DFT results

RhCdAuZn3 in I4/mmm by HISS -> electronic DOS in a window of about ±0.4 eV centered on the Fermi energy 0.202 states/eV per atom, ΔH_mix relative to RhAu2Zn3 (P4/mmm) and RhCd2Zn3 (P4/mmm) -27.02 meV atom⁻¹
Sn3Pd6SrBa2 in #12 by BLYP -> electronic DOS in a window of about ±0.4 eV centered on the Fermi energy 0.595 states/eV per atom
CuRh2Si in #71 by rVV10 -> electronic DOS in a window of about ±0.4 eV centered on the Fermi energy 0.458 states/eV per atom
CuW in #2 by HSE06 -> electronic DOS in a window of about ±0.4 eV centered on the Fermi energy 0.470 states/eV per atom
Al3NiTa2 in #194, at p = 20 GPa by HSE06 -> electronic DOS in a window of about ±0.4 eV centered on the Fermi energy 0.258 states/eV per atom
SnPbGe7Si in Cm by LDA+SOC -> electronic DOS in a window of about ±0.4 eV centered on the Fermi energy 0.097 states/eV per atom
HfW3Se7Te in P3m1 by rVV10 -> electronic DOS in a window of about ±0.4 eV centered on the Fermi energy 0.177 states/eV per atom, VRH shear modulus G 26.13 GPa, Hill Young's modulus E_H 66.11 GPa, C11 143.1 GPa, C12 43.60 GPa, C13 12.48 GPa
CuAu3 in #221 by LDA -> electronic DOS in a window of about ±0.4 eV centered on the Fermi energy 0.286 states/eV per atom
Pt6Si3Ge in C2/m by PBEsol -> electronic DOS in a window of about ±0.4 eV centered on the Fermi energy 0.348 states/eV per atom, VRH shear modulus G 63.09 GPa, Hill Young's modulus E_H 172.3 GPa, highest zone-center phonon frequency of the computed cell 372.2 cm⁻¹, ΔH_mix relative to Pt3Ge2 (Cmcm) and Pt3Si2 (Cmcm) -4.172 meV atom⁻¹, ν_H 0.366
Nb2MoTaTi2C6 in #5 by HSE06 -> electronic DOS in a window of about ±0.4 eV centered on the Fermi energy 0.255 states/eV per atom
Fe2MgO3 in #12 by AM05 (remark: not the ground state) -> electronic DOS in a window of about ±0.4 eV centered on the Fermi energy 0.741 states/eV per atom, largest local magnetic moment (spin contribution) 3.364 μB
GaAl3N2As2 in #35 by r2SCAN+SOC -> electronic DOS in a window of about ±0.4 eV centered on the Fermi energy 0.140 states/eV per atom
GaZnY2 in #71 by PBEsol -> electronic DOS in a window of about ±0.4 eV centered on the Fermi energy 0.647 states/eV per atom, highest zone-center phonon frequency of the computed cell 191.6 cm⁻¹
MoB2 in #194 by r2SCAN -> electronic DOS in a window of about ±0.4 eV centered on the Fermi energy 0.256 states/eV per atom
Nb4S5Se3 in Cm, on the lattice of Mo4S5Se3 by MVS -> electronic DOS in a window of about ±0.4 eV centered on the Fermi energy 0.657 states/eV per atom
Co2RhIr2 in #63 by HSE06 (remark: doubtful: the cell isn't fully relaxed) -> electronic DOS in a window of about ±0.4 eV centered on the Fermi energy 0.591 states/eV per atom, electron spin polarization in an energy window around E_F -19.87 %, largest local magnetic moment (spin contribution) 2.448 μB, ΔH_mix relative to Rh3Co2 (I4/mmm) and Ir3Co2 (I4/mmm) 31.65 meV atom⁻¹